Computed values

DFT-r2SCAN gives VMnCoGa (P-43m, No. 215) a formation energy from the elements of -0.3 eV atom⁻¹. DFT-r2SCAN gives FePt₉Zn₂ (P4/mmm, No. 123) a formation energy from the elements of -0.4 eV atom⁻¹. DFT-r2SCAN predicts that TaNb₂Fe (I4/mmm, No. 139) has a formation energy from the elements of 0.0 eV atom⁻¹. DFT-r2SCAN gives ScMgZrIn (Pmmm, No. 47) a formation energy from the elements of -0.3 eV atom⁻¹. DFT-r2SCAN gives GdCu2InO4 (P-3m1) a formation energy from the elements of -1.9 eV atom⁻¹. DFT-r2SCAN gives ordered Ta₀.₅Nb₀.₅ (Pm-3m, No. 221) a formation energy from the elements of 0.0 eV atom⁻¹. r²SCAN+rVV10 predicts that C₁₂H₁₃BrO₂ (C2, No. 5) has a formation energy from the elements of -0.2 eV atom⁻¹. r²SCAN+rVV10 gives neptunium(V) chloride (I4/m, No. 87) a formation energy from the elements of -1.8 eV atom⁻¹. r²SCAN+rVV10 gives C₁₄H₁₅BrINO₂ (P-1, No. 2) a formation energy from the elements of -0.1 eV atom⁻¹. r²SCAN+rVV10 predicts that LaHBrCl (R3m) has a formation energy from the elements of -2.0 eV atom⁻¹. r²SCAN+U gives Sr₂FeRuO₆ (C2/m, No. 12) a formation energy from the elements of -2.3 eV atom⁻¹. DFT-r2SCAN gives Sr₂Al₃O₆F (P-1, No. 2) a formation energy from the elements of -3.5 eV atom⁻¹.